Calculated properties

Cr3Ge [Fm-3m], (111) in-plane biaxial strain of +1%, no out-of-plane cell relaxation
functional: PBEsol
mean NN distance: 2.490 Å
shortest Ge–X distance (X in the first shell): 2.496 Å
longest center-to-vertex distance in the Ge coordination polyhedron: 2.513 Å

In3AuAs2S2 [P-4m2], lattice fixed to that of AgIn3As2S2
functional: PBEsol
mean NN distance: 2.549 Å
Au-site bond length averaged over the 4 nearest neighbours: 2.496 Å

NaBiS2 (sodium bismuth disulfide) [I4_1/amd], +1% axial strain along [110] at fixed cross-section
functional: PBEsol
mean NN distance: 2.804 Å
shortest S–X distance (X in the first shell): 2.796 Å
longest center-to-vertex distance in the S coordination polyhedron: 3.013 Å

C16H4Cl4P4 [P-1], P = 1.5 GPa
functional: rVV10
remark: doubtful: the k-mesh, or the interpolation on it, may be too coarse
mean NN distance: 1.409 Å
P-site bond length averaged over the 2 nearest neighbours: 1.780 Å

MnSrSb2 [P4/nmm], (001) in-plane biaxial strain of +1.5%, no out-of-plane cell relaxation
functional: r2SCAN
mean NN distance: 3.044 Å
shortest Sr–X distance (X in the first shell): 3.461 Å
longest center-to-vertex distance in the Sr coordination polyhedron: 3.913 Å

MoNbS4, two-dimensional crystal, +2% in-plane biaxial strain
functional: r2SCAN
mean NN distance: 2.440 Å
thickness t measured between outermost atomic centres: 3.063 Å
shortest S–X distance (X in the first shell): 2.431 Å
longest center-to-vertex distance in the S coordination polyhedron: 2.495 Å

BaTaIrO6 [P312]
functional: PBEsol
remark: doubtful
mean NN distance: 2.054 Å
Ir-site bond length averaged over the 6 nearest neighbours: 1.975 Å

BiSrPbSbO6 [F-43m], lattice fixed to that of BaSrBiSbO6
functional: HSE06
mean NN distance: 2.218 Å
Pb-site bond length averaged over the 12 nearest neighbours: 3.015 Å

ordered Ca2Sn0.5Si0.5O4 [Cmmm], lattice fixed to that of Ca4SiGeO8
functional: HSE06
mean NN distance: 1.922 Å
Sn-site bond length averaged over the 6 nearest neighbours: 1.963 Å

SnLa4AsTe2 [P2/m], lattice fixed to that of La4GeAsTe2
functional: r2SCAN
mean NN distance: 3.136 Å
Sn-site bond length averaged over the 6 nearest neighbours: 3.145 Å

Nb2Ta6Sc [P-3m1], +2% axial strain along [11-20] at fixed cross-section
functional: r2SCAN
mean NN distance: 2.806 Å
shortest Nb–X distance (X in the first shell): 2.734 Å
longest center-to-vertex distance in the Nb coordination polyhedron: 2.951 Å

IrAg2SrF8 [P2/m], lattice fixed to that of BaAg2IrF8
functional: r2SCAN
mean NN distance: 2.152 Å
Sr-site bond length averaged over the 8 nearest neighbours: 2.605 Å

Ta3N5 [Cmcm], +1% biaxial strain in the (100) plane, other dimensions held
functional: r2SCAN
mean NN distance: 2.008 Å
shortest N–X distance (X in the first shell): 1.963 Å
longest center-to-vertex distance in the N coordination polyhedron: 2.283 Å

HfSnPt2S8 [P2/m], on the lattice of HfSnPt2Se8
functional: r2SCAN+rVV10
mean NN distance: 2.463 Å
S-site bond length averaged over the 3 nearest neighbours: 2.519 Å

CuRb5O2Te [P4/mmm], lattice fixed to that of Cs5CuO2Te
functional: r2SCAN
mean NN distance: 2.715 Å
Rb-site bond length averaged over the 2 nearest neighbours: 3.007 Å

FeCoNi2 [Pmm2], +1.5% shear strain between [001] and [100]
functional: PBEsol
mean NN distance: 2.436 Å
shortest Co–X distance (X in the first shell): 2.427 Å
longest center-to-vertex distance in the Co coordination polyhedron: 2.487 Å